Calculated properties

Compound	System	Functional	Remark	Result
hydroxylated (-111) surface of monoclinic HfO2 with 2.3 terminal OH/nm² and 2.3 bridging OH/nm²	band of the antisymmetric Si-Cl stretch of Cl bonded to Si (2 modes per cell) at the reacting site after the step O-H* + Si2Cl6 → O-Si(SiCl3)Cl2* + HCl (SiCl3 = trichlorosilyl), 1.3 nm² supercell	rev-vdW-DF2	the product may have lower forms	average length of the stretching bonds 2.066 Å
α-cristobalite SiO2(101) with 4.9 single silanols per nm²	band of the O-H stretch of OH bonded to Hf (the lower in wavenumber of 2 such; one mode per cell) at the reacting site after the step Hf-O-H* + Ti(OMe)4 → Hf-O-Ti(OMe)3* + MeOH (earlier: HfCl4 binds at O-H and loses Cl as HCl, then H2O replaces the grafted group's Cl with OH, releasing HCl (three times)), 1.6 nm² cell	r2SCAN+rVV10	the product may have lower forms	average length of the stretching bonds 0.962 Å; bond-parallel Cartesian force constant k_∥ between the two bonded atoms 49.6 eV/Å²
(0001) face of beta-Si3N4 carrying 6.0 NH2 sites and 6.0 NH sites per nm²	band of the antisymmetric Si-N stretch of NH2 bonded to two Si (one mode per cell) at the reacting site after the step N-H* + MoF6 → N-MoF5* + HF, 1.5 nm² supercell	rev-vdW-DF2	other bonds also changed, which the equation doesn't show; the product may have lower forms	average length of the stretching bonds 1.832 Å
germanium (001) (clean, 2x1 reconstruction)	band of the symmetric C-H stretch of CH3 bonded to Si (one mode per cell) at the reacting site after the step SiH3CH3(g) → SiH2CH3* + H* (at the two atoms of one dimer (bare Ge and bare Ge)), 2.6 nm² supercell	r2SCAN+rVV10	the product may have lower forms	average length of the stretching bonds 1.094 Å; bond-parallel Cartesian force constant k_∥ between the two bonded atoms 30.1 eV/Å²
amorphous InGaZnO4 with 6.9 OH per nm²	band of the symmetric Mo-O stretch of O bonded to Mo (one mode per cell) at the reacting site after the step O-H* + MoO2Cl2 → O-MoO2Cl* + HCl, 1.2 nm² cell	rev-vdW-DF2	one small patch, and a learned potential made the glass; the product may have lower forms	average length of the stretching bonds 1.708 Å
clean Si(001)-2×1	band of the Si-N stretch of NH2 bonded to Si (one mode per cell) at the reacting site after the step NH3(g) → NH2* + H* (at the two atoms of one dimer (bare Si and bare Si)), 2.4 nm² cell	rev-vdW-DF2	the product may have lower forms	average length of the stretching bonds 1.735 Å
bare Ru(0001)	band of the symmetric Ru-C stretch of CH2 bonded to C and three Ru (mixed with the skeletal bend at Ru bonded to C and 9 Ru; 2 modes per cell) at the reacting site after the step ZnEt* → Zn* + Et* (earlier: ZnEt2 dissociates at its bond to Et), 1.0 nm² cell	PBEsol	the product may have lower forms	average length of the stretching bonds 2.177 Å
pristine α-Al2O3(0001)	band of the Hf-Cl stretch of Cl bonded to Hf (mixed with the motion of the slab's own bonds; 2 modes per cell) at the reacting site before the step HfCl3* → HfCl2* + Cl* (earlier: HfCl4 dissociates at its bond to Cl), 1.4 nm² supercell	PBEsol	other bonds also changed, which the equation doesn't show	average length of the stretching bonds 2.313 Å
bare (111)-oriented Ir	band of the C-C stretch of CH bonded to two C and Ru (the lower in wavenumber of 2 such; one mode per cell) at the reacting site after the step RuCp2 → Ru(C5H5)* + C5H5*, 1.0 nm² supercell	PBEsol	the product may have lower forms	average length of the stretching bonds 1.429 Å